Calculated properties

When the aqueous cleavage of the Si-N bond of Si(OSi(OH)3)(OH)2-NHSiH3 (a cluster model of nitride with silica on it) by OH⁻ with N(CH3)4⁺ (with 3 extra water molecules treated explicitly, 1 mol L⁻¹ preassembled etchant, via an associative pathway) is calculated with ωB97M-V/SMD//B3LYP-D4 (remark: this method missed its lab check), the electronic energy of the post-reaction complex with respect to the separated reactants is -142.3 kJ/mol. When aqueous-phase Si–H scission of SiH(OH)2-H by the OH⁻ ion (3 added explicit waters, c(etchant) = 1 mol/L, along the associative path) is calculated with ωB97M-V/SMD//B3LYP-D4 (remark: this method missed its lab check), the electronic energy of the post-reaction complex with respect to the separated reactants is -141.6 kJ/mol. We ran ωB97M-V/SMD//B3LYP-D4 on the aqueous cleavage of the Si-Si bond of SiF3-SiH(SiH3)2 (a cluster model of silicon) by HF2⁻ (3 further explicit waters, etchant at 1 mol/L, associative path) (remark: this method missed its lab check) and found that its electronic energy of the post-reaction complex with respect to the separated reactants is -223.4 kJ/mol.